Calculated properties

formula; symmetry; system; theory; remark; result
ThSnSe3; P21/m; -; PBEsol; -; wavenumber of the lowest-lying optical phonon at the Brillouin zone centre (negative if imaginary) 41.81 cm⁻¹
ordered Ba0.5Sr0.5AlF5; C2; keeping the BaSrGa2F10 lattice; LDA; -; electron effective mass 0.53 m_0
Ni4Cu3; I4/mmm; -; MACE-MPA-0 (machine-learned potential); without LO-TO splitting; maximum zone-center phonon frequency (no LO-TO splitting) 261 cm⁻¹
C12H36Cl12O6S6Tc3; P-1; 3 GPa; HSE06; doubtful; directionally averaged hole effective mass (harmonic mean) 4.208 m_0